{"compound": "Mg4CdZnO6", "space_group": "P-3m1", "system": "-1.6% uniaxial strain along [0001]", "method": "DFT-LDA", "calculated band gap [eV]": 2.35}
{"compound": "InGa3P3Sb", "space_group": "P3m1, No. 156", "method": "GGA-PBEsol", "volume [Å³/atom]": 23.4}
{"compound": "Rb2PtTe2", "space_group": "Immm", "method": "GGA-PBEsol", "remark": "without LO-TO splitting", "top optical phonon [cm-1]": 184}
{"compound": "MgHg2Zn3Te6", "space_group": "P3m1, No. 156", "method": "r2SCAN meta-GGA", "energy of formation [eV/atom]": -0.49}
{"compound": "MgScCu2", "space_group": "Fm-3m", "system": "+2% biaxial strain in the (111) plane", "method": "GGA-PBEsol", "lowest optical phonon at the zone centre (negative if imaginary) [cm⁻¹]": 84.12}
{"compound": "YTiRuAg", "space_group": "P4mm, No. 99", "method": "r2SCAN meta-GGA", "volume [Å³/atom]": 18.6}
{"compound": "CaAg3Ga2", "space_group": "Cmmm, No. 65", "system": "+2% biaxial strain in the (001) plane, other dimensions held", "method": "GGA-PBEsol", "density of states within about 0.2 eV of the Fermi level [states/eV per atom]": 0.362, "mean in-plane stress, positive in tension [GPa]": 3.062}
{"compound": "In3Te", "space_group": "R-3m", "method": "GGA-PBEsol", "resistivity times mean free path, ρλ (along c) [10⁻¹⁶ Ω m²]": 12.13}
{"compound": "BeHgZn2S4", "space_group": "R3m, No. 160", "method": "TASK", "calculated band gap [eV]": 2.10}
{"compound": "Sn3STe3Se2", "space_group": "P1, No. 1", "method": "DFT-LDA", "energy of formation [eV/atom]": -0.25}
{"compound": "Mg2CaBN3", "space_group": "P63/mmc", "system": "-1% biaxial strain in the (0001) plane", "method": "HSE06 hybrid DFT", "volume [Å³/atom]": 14.1}
{"compound": "In5GaAs3Sb3", "space_group": "P3m1, No. 156", "method": "PET-MAD-S 1.6 (machine-learned potential)", "shear modulus (Hill average) [GPa]": 23.21, "Young's modulus (Hill average) [GPa]": 60.08, "elastic constant C11 [GPa]": 81.50, "elastic constant C12 [GPa]": 32.38, "elastic constant C13 [GPa]": 28.97, "elastic constant C33 [GPa]": 95.61}